First-principles data

Si, Te–Au complex (Te_Si–Au_Si), charge +1, spin 1, about C3v symmetry, nucleus: Si with 3 Si at 2.32 to 2.34 Å and 1 Au at 2.40 Å, 2.4 Å from the atom with the most spin, mean of 3 alike by PBEsol on HSE06 geometries (remark: the ground state is unsure) -> net spin within the atom's Voronoi cell 0.205 electrons
a Si dangling bond (backed by three N) near the interface of Si3N4 on the polar faces of Al0.25Ga0.75N, 1.0 Å into the amorphous Si3N4 from interface 2, the N face, (000-1), of Al0.25Ga0.75N against Si3N4, total charge 0, reaction: Si-H + NH3 → Si-NH2 + H2 by HISS (remark: one path at one site in one model; not checked against measurements) -> ΔE‡ (forward) 2.26 eV, reverse activation energy 1.36 eV, energy of the final state relative to the initial state 0.90 eV
Hf1 O4 Zr1 [Pc], Ga–Al complex (Ga_Hf–Al_Hf), polar orthorhombic phase, Hf and Zr in alternate (001) planes, charge -1, spin 1/2, about C1 symmetry, nucleus: Zr with 7 O at 2.05 to 2.34 Å, 3.5 Å from the atom with the most spin by HSE06 (remark: this charge is never the stable one) -> CQ(⁹¹Zr) -26.0 MHz, electric field gradient asymmetry parameter 0.75, net spin within the atom's Voronoi cell -0.001 electrons, site-projected net spin of s character (PAW sphere) -0.001 electrons, atomic d spin population ρd (PAW sphere) -0.001 electrons
alpha-quartz GeO2 [P3121], Hf on Ge's site next to P on Ge's site, charge +1, atom: P with 4 O at 1.52 to 1.55 Å, part of the defect by PBEsol ΔSCF on r2SCAN geometries (remark: such values missed their lab check, which had only other elements) -> P 2p core-level binding energy shift relative to substitutional P on the Ge site in charge state +1 -0.20 eV